Calculated properties

Mg2CdSe2Te in Cmc21 / PBEsol / E_form: -0.9 eV/atom
alpha-B2O3 in P3121, started as P31 / SCAN / E_form: -2.6 eV/atom [measured: formation enthalpy -1273.5 kJ/mol (hexagonal, 298 K)]
La2Co in R-3m / RPA@r²SCAN (remark: doubtful: it includes the strain energy of another functional's geometry) / E_form: 0.1 eV/atom
AgInVF6 in F-43m / r2SCAN / E_form: -2.4 eV/atom
ordered Cd0.5Hg0.5O in P4/nmm / r2SCAN / E_form: -0.7 eV/atom
Nb6C5S in P-31m / MS2 (remark: doubtful: it includes the strain energy of another functional's geometry) / E_form: -0.5 eV/atom
ZnSbP in P3m1 / RPA@r²SCAN / E_form: 0.1 eV/atom
HfMnRhGe in F-43m / PBEsol / E_form: -0.5 eV/atom
BeNi2Si in P4/mmm / HSE06 / E_form: -0.5 eV/atom
NbFe6Ir in P4/mmm / WC (remark: doubtful: it includes the strain energy of another functional's geometry) / E_form: 0.0 eV/atom
anatase-type ZrO2 in I41/amd / RPA@r²SCAN / E_form: -3.6 eV/atom [measured: ZrO2 (phase not stated): formation enthalpy -1097 kJ/mol, or -3.79 eV/atom (298 K)]
scandium orthoniobate (ScNbO4) in C2/c / SCAN+rVV10 / E_form: -3.5 eV/atom
ZrMo2Se8 in P-3m1 / r2SCAN (remark: doubtful: it includes the strain energy of another functional's geometry) / E_form: -0.4 eV/atom
Ag3GeS4 in Pmn21 / PBEsol / E_form: -0.2 eV/atom
LaAg5Te4 in C2/m / HSE06 (remark: doubtful: it includes the strain energy of another functional's geometry) / E_form: -0.6 eV/atom
ScHfPb in P4/nmm / LAK (remark: doubtful: it includes the strain energy of another functional's geometry) / E_form: -0.2 eV/atom
Rh8Fe in I4/mmm / r²SCAN-L (remark: doubtful: it includes the strain energy of another functional's geometry) / E_form: 0.0 eV/atom
AlGa2 in I4/mmm / PET-OMat-S (machine-learned potential) / E_form: 0.0 eV/atom
Hg6S2Se3Te in Pm / LDA (remark: doubtful: it includes the strain energy of another functional's geometry) / E_form: -0.2 eV/atom
Mn3Pb in Pm-3m / TM (remark: not the ground state) / E_form: 0.4 eV/atom
SrMgPd2Cd in I-4m2 / TM / E_form: -0.4 eV/atom
Hf2ZnAl in Amm2 / r2SCAN / E_form: -0.3 eV/atom
Ni2AuSn in P4/mmm / MACE-MPA-0 (machine-learned potential) / E_form: -0.1 eV/atom
MgTi2Pt9 in P4/mmm / SevenNet-l3i5 (machine-learned potential) / E_form: -0.8 eV/atom
BaPdPt2O6 in Cmmm / r2SCAN / E_form: -1.1 eV/atom
Ca3NiO4 in R-3c / GAM (remark: doubtful: it includes the strain energy of another functional's geometry) / E_form: -1.9 eV/atom
TiAu2Ga in P4/mmm / PBEsol / E_form: -0.3 eV/atom
Hg6S2SeTe3 in P3m1 / SevenNet-l3i5 (machine-learned potential) / E_form: -0.1 eV/atom
Cu2CdPbTe4 in I-42m / AM05 / E_form: 0.0 eV/atom
In2SnS5 in P1 / SCAN (remark: doubtful: it includes the strain energy of another functional's geometry) / E_form: -0.5 eV/atom
Ca2Cu3AlPb4 in P-4m2 / LAK (remark: doubtful: it includes the strain energy of another functional's geometry) / E_form: 0.0 eV/atom
carbon dioxide (CO2) in P42/mnm, started as P42/mnm / rev-vdW-DF2 / E_form: -1.4 eV/atom